Computed values

| Compound | Symmetry | Method | Result |
|---|---|---|---|
| Na₃LiCr₂S₆ | C2/m, no. 12 | HSE06 | calculated band gap 0.00 eV |
| DyMgIn | P-62m, no. 189 | r²SCAN | volume 25.2 Å³ per atom |
| Ca₃AuAl₃Ge₂ | P-62m, no. 189 | r²SCAN | formation energy -0.69 eV per atom |
| ordered AuIn₀.₅Al₀.₅ | P2₁/m, no. 11 | r²SCAN | field gradient Vzz (In) 1.50 ×10²¹ V/m²; field gradient's asymmetry (In) 0.06; quadrupole coupling size (In) 27.9 MHz; highest NQR line (In) 4.65 MHz; field gradient Vzz (Al) 1.53 ×10²¹ V/m²; field gradient's asymmetry (Al) 0.82 |
| AgRu₃O₁₂ | R3c, no. 161 | r²SCAN | mean spins with what they induce (Ru) 0.33 μB |
| Ti₄Bi₂N | I4/mmm, no. 139 | r²SCAN | resistivity times mean free path along worst axis 117 ×10⁻¹⁶ Ω m² |
| Ba3Ag2Si2 | C2/m | r²SCAN | elastic constant (C46) 2.2 GPa |
| CaRh₂Sb₂ | P4/nmm, no. 129 | r²SCAN | density 7.63 g/cm³ |
| SrCa₂WO₆ | R-3, no. 148 | HSE06 | calculated band gap 4.75 eV |
| In₃SbTe₂ | I4/mmm, no. 139 | r²SCAN+rVV10 | unscreened plasma energy of free electrons 5.91 eV; least unscreened plasma energy over polarisations 5.02 eV; lowest plasmon 13.97 eV; sunlight absorbed by an opaque piece 41 %; daylight through a 10 nm film 16 %; width of hyperbolic range 0.00 eV |
| La₂RuInC | P4/mmm, no. 123 | r²SCAN | interband ε2 (0.5 eV) 45; interband ε2 (0.75 eV) 35; interband ε2 (1 eV) 26; interband ε2 (1.25 eV) 28; interband ε2 (1.5 eV) 26; interband ε2 (2 eV) 17 |
| CsK₂OsO₄ | I-4m2, no. 119 | r²SCAN | distance to the next valence band of its spin 1.56 eV |